Computed values

Q: What does DFT-PBEsol give for V3NiPt (space group Cmcm)?
A: The density of states within about 0.4 eV of the Fermi level is 0.912 states/eV per atom.

Task: estimate the GAM result for indium-site tin in Sc2Pd4ZnIn (space group R-3m, No. 166) (1 out of 4).
Answer: density of states within about 0.4 eV of the Fermi level 0.559 states/eV per atom

Task: estimate the DFT-PBEsol result for zirconium-site niobium (6-fold site) in Zr3Ge2SiN8 (space group Imm2, No. 44) (1 out of 6).
Answer: net spin moment of the cell 0.959 μB and largest spin moment on one atom 0.199 μB

Q: What does DFT-PBEsol give for a neutral magnesium-site vacancy in RbMgH2F (space group P4/mmm, No. 123) (40-atom supercell, elemental reference states)?
A: The defect formation energy is 5.91 eV.

Q: What does DFT-PBEsol give for the (110) TaRu2In surface (space group P4/mmm, No. 123) (d_slab = 6.7 Å)?
A: The surface energy is 2.25 J/m2.

Q: What does PBEsol+D3 give for a neutral tin-site vacancy in Al2SnTe (space group I-42d, No. 122) (supercell size: 32 atoms)?
A: The calculated gap between filled and empty levels is 0.000 eV.

Q: What does vdW-DF-C09 give for the (001) TiPt2Zn2 surface (space group C2/m, No. 12) (d_slab = 13.3 Å)?
A: The density of states within about 0.2 eV of the Fermi level is 0.409 states/eV per atom.

Q: What does DFT (LDA) give for In5P2AsSb2 (space group Imm2, No. 44) (remark: doubtful: it includes the strain energy of another functional's geometry)?
A: The energy of formation is -0.14 eV/atom.

Q: What does DFT-PBEsol give for Pt3Pd13 (space group Amm2, No. 38)?
A: The density of states within about 0.4 eV of the Fermi level is 1.648 states/eV per atom.

Task: estimate the r²SCAN+D4 result for a neutral phosphorus-site vacancy (site 2 of 2) in cadmium pyrophosphate (space group P-1, No. 2) (supercell size: 44 atoms).
Answer: calculated widest gap near the Fermi level 1.900 eV and calculated gap between filled and empty levels 1.900 eV

Q: What does DFT-PBEsol give for LaCoC (space group P21/c, No. 14)?
A: The density of states within about 0.4 eV of the Fermi level is 0.545 states/eV per atom.

Q: What does hybrid DFT (HSE06) give for a neutral Fe vacancy in TaFe2Pb3O9 (space group P-3m1) (30-atom cell, from the pure elements) (remark: doubtful: it includes the strain energy of another functional's geometry)?
A: The defect formation energy is 7.28 eV.